DFT results

## Ba2Ag3Ga4Sn in P-4m2, no. 115
r²SCAN results
plasma frequency: 4.27 eV
rms electron group velocity at E_F: 5.98 ×10⁵ m/s
electrical resistivity times electron MFP: 16.7 ×10⁻¹⁶ Ω m²
lowest free-carrier plasma energy: 2.74 eV
maximum plasma frequency: 4.86 eV
resistivity scaling figure of merit ρλ for the best axis: 13.1 ×10⁻¹⁶ Ω m²

## tetragonal chromium monoboride in I4_1/amd, no. 141
r²SCAN results
plasma frequency: 3.27 eV
rms electron group velocity at E_F: 2.66 ×10⁵ m/s
electrical resistivity times electron MFP: 13.3 ×10⁻¹⁶ Ω m²
lowest free-carrier plasma energy: 3.15 eV
maximum plasma frequency: 3.32 eV
resistivity scaling figure of merit ρλ for the best axis: 12.9 ×10⁻¹⁶ Ω m²

## YMoGe3 in P6_3/mmc, no. 194
r²SCAN results
plasma frequency: 2.92 eV
rms electron group velocity at E_F: 4.64 ×10⁵ m/s
electrical resistivity times electron MFP: 28.1 ×10⁻¹⁶ Ω m²
lowest free-carrier plasma energy: 2.24 eV
maximum plasma frequency: 3.93 eV
resistivity scaling figure of merit ρλ for the best axis: 14.8 ×10⁻¹⁶ Ω m²

## BaIn2Al2 in I4/mmm, no. 139
r²SCAN results
plasma frequency: 3.95 eV
rms electron group velocity at E_F: 8.93 ×10⁵ m/s
electrical resistivity times electron MFP: 29.7 ×10⁻¹⁶ Ω m²
lowest free-carrier plasma energy: 2.44 eV
maximum plasma frequency: 4.52 eV
resistivity scaling figure of merit ρλ for the best axis: 23.5 ×10⁻¹⁶ Ω m²

## Zr5RhSb3 in P6_3/mcm, no. 193
r²SCAN results
plasma frequency: 2.72 eV
rms electron group velocity at E_F: 2.58 ×10⁵ m/s
electrical resistivity times electron MFP: 18.7 ×10⁻¹⁶ Ω m²
lowest free-carrier plasma energy: 2.21 eV
maximum plasma frequency: 3.52 eV
resistivity scaling figure of merit ρλ for the best axis: 12.0 ×10⁻¹⁶ Ω m²

## Pd4Au3Bi in I4/mmm
r²SCAN results
plasma frequency: 5.06 eV
rms electron group velocity at E_F: 6.72 ×10⁵ m/s
electrical resistivity times electron MFP: 13.4 ×10⁻¹⁶ Ω m²
lowest free-carrier plasma energy: 4.28 eV
maximum plasma frequency: 5.41 eV
resistivity scaling figure of merit ρλ for the best axis: 11.8 ×10⁻¹⁶ Ω m²

## RhPdZn2 in P4/mmm
r²SCAN results
plasma frequency: 5.64 eV
rms electron group velocity at E_F: 8.60 ×10⁵ m/s
electrical resistivity times electron MFP: 14.7 ×10⁻¹⁶ Ω m²
lowest free-carrier plasma energy: 5.36 eV
maximum plasma frequency: 5.78 eV
resistivity scaling figure of merit ρλ for the best axis: 13.9 ×10⁻¹⁶ Ω m²

## Y3ScRu8 in R3m, no. 160
r²SCAN results
plasma frequency: 3.62 eV
rms electron group velocity at E_F: 3.23 ×10⁵ m/s
electrical resistivity times electron MFP: 13.9 ×10⁻¹⁶ Ω m²
lowest free-carrier plasma energy: 3.21 eV
maximum plasma frequency: 3.82 eV
resistivity scaling figure of merit ρλ for the best axis: 12.5 ×10⁻¹⁶ Ω m²

## rhodium ditelluride in Pa-3, no. 205
r²SCAN results
plasma frequency: 4.01 eV
rms electron group velocity at E_F: 4.69 ×10⁵ m/s
electrical resistivity times electron MFP: 15.0 ×10⁻¹⁶ Ω m²

## Y2ZrPd3Al3 in Amm2
r²SCAN results
plasma frequency: 3.60 eV
rms electron group velocity at E_F: 3.88 ×10⁵ m/s
electrical resistivity times electron MFP: 17.0 ×10⁻¹⁶ Ω m²
lowest free-carrier plasma energy: 2.48 eV
maximum plasma frequency: 5.09 eV
resistivity scaling figure of merit ρλ for the best axis: 9.16 ×10⁻¹⁶ Ω m²

## Zr2Cu4As5 in I4/mmm, no. 139
r²SCAN results
plasma frequency: 3.62 eV
rms electron group velocity at E_F: 6.11 ×10⁵ m/s
electrical resistivity times electron MFP: 24.8 ×10⁻¹⁶ Ω m²
lowest free-carrier plasma energy: 1.70 eV
maximum plasma frequency: 4.27 eV
resistivity scaling figure of merit ρλ for the best axis: 18.4 ×10⁻¹⁶ Ω m²

## NiRuZnSn in F-43m, no. 216
r²SCAN results
plasma frequency: 5.04 eV
rms electron group velocity at E_F: 5.59 ×10⁵ m/s
electrical resistivity times electron MFP: 12.6 ×10⁻¹⁶ Ω m²